compound	symmetry	case	theory	remark	result
Zn$_3$S$_2$Se	Cm	neutral vacant zinc site (site 5 of 6), 36-atom host supercell, chemical potentials taken from the elemental phases	DFT-r2SCAN	doubtful: it includes the strain energy of another functional's geometry	defect formation enthalpy ΔH$_f$ 4.05 eV
ZrTi$_2$N$_3$(10$\bar{1}$0)	P$\bar{3}$m1	8.0-Å-thick slab	PET-MAD-S 1.6 (machine-learned potential)	-	surface energy γ 2.82 J m⁻²